Simulation summary

- In(101)/V-terminated aluminium diboride-type VB2(0001): r²SCAN+rVV10 W_sep 3.13 J m-2, work of adhesion (lesser of the work of separation and twice the metal surface energy) 1.03 J m-2, wetting angle 0 degrees, equilibrium interface separation deq 2.23 Å
- hexagonal Si3N4(0001)/cubic C(111) stack: r²SCAN+rVV10 shortest film–substrate distance 1.53 Å
- B_Si at the Ti3SiC2(0001)/4H-SiC(0001) interface, 3.05×10¹⁴ per cm²: hybrid DFT (HSE06) (remark: the cell has a built-in field; a lone dopant may differ; an idealized interface; the same calculation in r2SCAN failed its lab check on Si and Ge) n-type Schottky barrier ΦBn 1.09 eV, Schottky barrier height to p-type material, φBp 2.04 eV
- OsY on amorphous HfO2: DFT (r2SCAN) (remark: a learned potential made the glass; this method failed a lab check: effective work function on HfO₂) effective metal work function 3.402 eV
- cubic CaTe(100) contacted by hexagonal Nb3Se4(10-10): r²SCAN+rVV10 with HSE06 band edges (remark: this method failed a lab check: a barrier's change between two metals on one substrate) n-type Schottky barrier 0.67 eV, p-type Schottky barrier 1.36 eV
- I-42d AgAlSe2(103) on I-42d CuAlTe2(103), fit 3: r²SCAN+rVV10 (remark: not checked against measurements) VBO (film relative to the substrate) -1.05 eV, CBO (film relative to the substrate) -0.84 eV
- cubic V3Sn(111)/hexagonal Ba4Ta2O9(0001) stack: r²SCAN+rVV10 (remark: this method failed a lab check: work of separation) W_sep 1.26 J m-2
- Rh2Sn/H-terminated diamond(111) stack: DFT (r2SCAN) interfacial energy γ -0.01 J m-2
- hexagonal YSi2(10-11)/hexagonal Nb5N6(10-10) stack: r²SCAN+rVV10 W_sep 2.68 J m-2, shortest film–substrate distance 1.81 Å, ΔΦ (film relative to the substrate) 0.51 eV
- cubic TaC(100)/cubic LaMg2(100) stack: r²SCAN+rVV10 W_sep 2.03 J m-2, shortest film–substrate distance 2.21 Å, ΔΦ (film relative to the substrate) 0.11 eV
- cubic C(110)/cubic Rb2SnCl6(110) stack: r²SCAN+rVV10 shortest film–substrate distance 2.93 Å
- Al2O3 covered by crystalline Nb3TaC4, with 7 O/nm² at the interface: DFT (r2SCAN) (remark: a learned potential made the glass) work function of the separated electrode 5.189 eV